According to GGA-PBEsol, Y6FeO12 [R-3] has a calculated band gap of 0.00 eV.

At the HSE06@PBE level, Ag6BiPS6 [R3] shows a calculated Eg^dir of 2.388 eV.